Computed values

DFT (r2SCAN) predicts that RuB4 in P42/nmc has a net magnetization of 0.00 μ_B/atom.
r2SCAN+rVV10 predicts that Ag2HfGeO5 in Pna21 has a net magnetization of 0.00 μ_B/atom.
r2SCAN+rVV10 predicts that Sn2AgAs3 in Cc has a net magnetization of 0.00 μ_B/atom.
DFT (r2SCAN) gives Mo2TaC2 in Cmc21 a net magnetization of 0.00 μ_B/atom.
hybrid DFT (HSE06) gives NaInS2 in P-4m2 a net magnetization of 0.00 μ_B/atom.
r2SCAN+rVV10 predicts that GaTiSbO6 in Pbcn has a net magnetization of 0.00 μ_B/atom.
DFT (r2SCAN) gives MnRu3Si4 in Im-3m a net magnetization of 0.00 μ_B/atom.
DFT (r2SCAN) predicts that Fe2CaGe2 in C2/m has a net magnetization of 0.00 μ_B/atom.
r2SCAN+rVV10 gives Fe3Mn4Sb3 in Amm2 (remark: the magnetic order is undecided) a net magnetization of 0.60 μ_B/atom.
hybrid DFT (HSE06) predicts that Hf6Zr3GeO20 in P-42m has a net magnetization of 0.00 μ_B/atom.
r2SCAN+rVV10 gives SiSe in P-1 a net magnetization of 0.00 μ_B/atom.
DFT (r2SCAN) predicts that Sc2LaGe3 in Cmcm (remark: the magnetic order is undecided) has a net magnetization of 0.08 μ_B/atom.
DFT (r2SCAN) gives Mn2Pt in Immm a net magnetization of 0.00 μ_B/atom.
DFT (r2SCAN) predicts that TaGaO4 in I41/a has a net magnetization of 0.00 μ_B/atom.
DFT (r2SCAN) gives Sr2Mo2N5 in Pmm2 a net magnetization of 0.00 μ_B/atom.
r2SCANh gives ReLiO4 in P63mc a net magnetization of 0.00 μ_B/atom.